Simulation summary

Within DFT (r2SCAN), BNaO4Si [I-4] is found to have a crystal density of 2.80 g/cm^3 and an E_coh per atom of 5.99 eV atom⁻¹.
Within DFT (r2SCAN), Fe4O11Sr4 [Pmmm] is found to have a crystal density of 5.47 g/cm^3, an E_coh per atom of 5.31 eV atom⁻¹ and a density of states at the Fermi level of 0.105 per eV per atom.